| formula | space group | method | result |
|---|---|---|---|
| ordered Ti$_{0.5}$Hf$_{0.5}$N | R$\bar{3}$m | PET-MAD-S 1.6 (machine-learned potential) | volume 10.6 Å³ per atom |
| intermetallic La$_{2}$W | I4/mmm | DFT-r2SCAN | density 8.566 g/cm³; mean NN distance 3.087 Å; lattice parameter a 3.509 Å; cell length c 14.54 Å; ⟨d⟩ from the La site to its 14 NNs 3.750 Å |